Simulation summary

gaseous Pt(CO)2(PH3), name: dicarbonyl(phosphine)platinum | G0W0@ωB97X-D3(BJ)//ωB97X-D3(BJ) (remark: not checked against measurements) | binding energy of occupied level 13 (counted from the highest, with levels of like energy grouped): 21.8 eV | binding energy of occupied level 14 (counted from the highest, with levels of like energy grouped): 34.6 eV
interstitial C at the coincidence interface of C54 TiSi2(001) with N-terminated wurtzite AlN(000-1), 0.79 nm² per solute atom, 4:9 coincidence of surface unit cells, 0.1° in-plane rotation, strain in AlN of 2.5% and 1.9%, a-axis shortest and c-axis longest | r2SCAN (remark: not checked against measurements; an idealized interface, with no sites tried inside the AlN) | segregation energy from an interstitial site in bulk TiSi2 (negative if bound) (most stable site): -2.36 eV
transition state of the gas-phase oxidative addition Mo(EtCp)2 + CH3OH → MoH(CH3O)(EtCp)2, on the triplet surface | ωB97X-D3(BJ) | magnitude of the imaginary frequency: 905 cm-1 | total Hirshfeld charge on the first reactant's atoms: 0.35 e | net spin population on the first reactant's atoms: 1.69
amorphous In2O3, O atom (neighbours In at 2.09 Å (which has 6 O), In at 2.12 Å (6 O), In at 2.16 Å (6 O), In at 2.26 Å (6 O)), defect-free, quenched sample 6, 1 eV broadening, energy scale calibrated to ZnO's measured peak | LAK with a full core hole on r2SCAN geometries (remark: such values missed their lab check; a learned potential made the glass) | onset of the O K-edge absorption (where the cross-section reaches 0.25 Mb): 531.90 eV | centroid of the O K-edge absorption (over 528 to 548 eV): 538.43 eV | peak energy of the O K-edge absorption (1st of 2 peaks): 533.3 eV | peak energy of the O K-edge absorption (2nd of 2 peaks): 540.3 eV
ZrCp(NMe2)3 adsorbed on bare GaAs(110), 0.74 intact molecules per nm² | r2SCAN+rVV10 | shortest bond from adsorbate Zr to surface As: 3.26 Å | shortest bond from adsorbate N to surface Ga: 2.02 Å | largest change in Zr-N bond length on adsorption: 0.323 Å | largest change in Zr-C bond length on adsorption: -0.045 Å | largest change in C-N bond length on adsorption: 0.029 Å
Co at the Σ3 (112)[1-10] symmetric tilt grain boundary in fcc Ir, substituting for Ir, 5.52 solute atoms per nm² | PBEsol | magnetic moment of the Co solute: 1.41 μB
amorphous In-Ga-Zn-O (In:Ga:Zn = 1:4:1), O atom (neighbours Ga at 1.86 Å (which has 4 O), Ga at 1.94 Å (5 O), Zn at 2.05 Å (4 O), Zn at 2.17 Å (4 O); 2.48 Å from the defect) at an O vacancy holding one H (charge -1; as H on metal; the missing O was bonded to 3 Ga and 1 Zn; nearest metals Ga at 1.5 Å, Ga at 1.8 Å, Zn at 2.2 Å, Ga at 2.4 Å and Zn at 3.4 Å) | r2SCAN (remark: not checked against measurements; a learned potential made the glass; it may ionize in a larger cell; metals trap two of the electrons, and in HSE06 such forms are almost never as stable as charge +1; without the cell's charged background, about 0.2 eV higher per unit of positive charge; with the core hole its sign may differ) | initial-state O 1s binding-energy shift (relative to its element's mean in the defect-free film): -0.07 eV | initial-state O 1s binding-energy shift (relative to the same atom without the defect): -0.60 eV
α-cristobalite SiO<sub>2</sub>(101) with 4.9 Q³ silanols/nm², C atom (in C4H11N2Sb; bonded to 3 H and N; C-N 1.45 Å) of the adsorbed product of the step O-Sb(NMe2)2* + H → O-Sb(NMe2)(NMeCH2)* + H2 (earlier: Sb(NMe2)3 binds at O-H and loses NMe2 as HNMe2), areal coverage of 0.61 per square nanometer | PBEsol ΔSCF on r2SCAN+rVV10 geometries (remark: its lab check passed, but had no case like this; the product may have lower forms; less sure, as electrons probably drifted into a level that the hole pulls down) | core-level C 1s binding energy (from the vacuum level of the adsorbate-free surface, calibrated to one measured line): 291.95 eV
cubic gallium monophosphide, hafnium dopant on a gallium site, charge 0, spin 1/2, about D2 symmetry, nucleus: P with 3 Ga at 2.35 to 2.36 Å and 1 Hf at 2.49 Å, 2.49 Å from the atom with the most spin, mean of 4 alike | DD-PBE0 on HSE06 geometries (remark: the isotropic part lacks core polarization) | isotropic ³¹P hyperfine coupling a: -41.2 MHz | axial ³¹P hyperfine coupling b (A∥ = a + 2b): 1.41 MHz
wurtzite-type ZnO containing Ga at 4.17% of cation sites and charge-balancing cation vacancies at 2.08% of cation sites, stress-free, single Zn<sub>45</sub>Ga<sub>2</sub>O<sub>48</sub> special quasirandom structure, collective polarization reversal through the hexagonal-BN-like intermediate | PBEsol (remark: not checked against measurements) | switching barrier: 105.9 meV per formula unit | energy of the reversed state relative to the start, with the dopants left in place: 0.5 meV per formula unit
a-ZrF<sub>4</sub>, reaction Zr* + 4 F* + 2 H2(g) → Zr vacancy + ZrH2F2(g) + 2 HF(g) at a top Zr atom (originally bonded to 6 F), surface unit cell of 1.39 nm² | r2SCAN+rVV10 (remark: this method missed its lab check on which materials etch; one site of one small amorphous model) | overall reaction energy per atom removed: 7.60 eV
single-layer MoS<sub>2</sub> in which S has been replaced by F at a density of 2.9 per square nanometre, recoil ejection of Mo from the surface, outward normal recoil of Mo (3 Mo-S, 3 Mo-F surface bonds, depth 1.51 Å below the top atom), cell area 1.40 nm², 0 K | r2SCAN | mean length of its Mo-S bonds to the surface (before the kick): 2.38 Å | mean length of its Mo-F bonds to the surface (before the kick): 2.14 Å | Bader charge of the kicked Mo (before the kick): 1.33 e | mean Bader charge of the F bonded to it (before the kick): -0.67 e | mean Bader charge of the S bonded to it (before the kick): -0.59 e
bare Cu(111), Cl atom (in Cl4W; bonded to W, and to 2 Cu of the surface) of the adsorbed product of the step WCl5 → WCl4* + Cl*, coverage 1.14 per nm² | r2SCAN+rVV10 (remark: may be in another magnetic state; the product may have lower forms) | bond length Cl-W: 2.41 Å | shortest bond length Cl-Cu (to the surface): 2.52 Å | longest bond length Cl-Cu (to the surface): 2.66 Å | height above the adsorbate-free surface's top heavy atom: 2.3 Å
indium zinc oxide (amorphous, 1 In per 1 Zn), O atom (bonded to 3 Zn at 1.91 to 1.95 Å), defect-free quenched configuration #5 | r2SCAN (remark: such values missed their lab check; a learned potential made the glass) | quadrupole coupling C_Q of ¹⁷O: -3.86 MHz | field-gradient asymmetry η: 0.84
wurtzite-type ZnO containing Y at 4.17% of cation sites and charge-balancing cation vacancies at 2.08% of cation sites, fully relaxed, single Zn<sub>45</sub>Y<sub>2</sub>O<sub>48</sub> SQS | PBEsol (remark: not checked against measurements) | electromechanical coupling kt²: 8.2 %
aqueous oxidation of the Ge-Ge bond of GeH3-GeH3 (a cluster model of germanium) by H2O2 with HCl, 3 additional explicit water molecules, 1 M preassociated etchant, single-step oxidation | PBE0-D3(BJ)/SMD//B3LYP-D4 (remark: this method missed its lab check; ωB97M-V's barriers for Ge and SiGe are far above those from measured etch rates) | Gibbs energy barrier at 25 °C (largest rise from the reactants or any minimum reached first): 135.1 kJ/mol | log10 of the Eyring rate per bond in s⁻¹ (25 °C, 1 mol/L of preassociated etchant): -10.9